First-principles data

compound, case, method, remark, initial-state chemical shift of the O 1s binding energy from its mean in the defect-free film [eV], initial-state O 1s core-level binding energy shift relative to the same atom in the defect-free structure [eV]
amorphous form of InGaZnO₄, "O atom (bonded to 1 In, 2 Ga and 1 Zn; 2.90 Å from the defect) at an O vacancy holding one H (charge +1; as H on metal; the missing O was bonded to 2 Ga and 1 Zn; nearest metals Ga at 1.8 Å, Zn at 1.8 Å, Ga at 2.9 Å, Zn at 3.8 Å and Ga at 3.9 Å)", r2SCAN meta-GGA, "not checked against measurements; a learned potential made the glass; without the cell's charged background, about 0.2 eV higher per unit of positive charge; with the core hole its sign may differ", 0.69, 0.36